Simulation summary

crystal	space group	method	result
tetragonal Ta2HfC2Si	I4mm	PET-MAD-S 1.6 (machine-learned potential)	shear modulus (Hill average) 72.63 GPa; Young's modulus (Hill average) 193.1 GPa; elastic constant C11 322.9 GPa; elastic constant C12 156.8 GPa; elastic constant C13 144.0 GPa; elastic constant C33 211.7 GPa
Mg2STe	R3m	PBEsol	shear modulus (Hill average) 14.36 GPa; Young's modulus (Hill average) 38.86 GPa; elastic constant C11 68.19 GPa; elastic constant C12 32.98 GPa; elastic constant C13 29.67 GPa
Cu2Ga2Al	P-3m1	PET-OMat-S (machine-learned potential)	shear modulus (Hill average) 19.83 GPa; Young's modulus (Hill average) 55.02 GPa; elastic constant C11 117.3 GPa; elastic constant C12 72.05 GPa; elastic constant C13 51.65 GPa; elastic constant C33 148.4 GPa
tetragonal AgIn2PS2	I-4m2	PBEsol	shear modulus (Hill average) 20.03 GPa; Young's modulus (Hill average) 54.38 GPa; elastic constant C11 100.8 GPa; elastic constant C12 36.69 GPa; elastic constant C13 54.67 GPa; elastic constant C33 79.67 GPa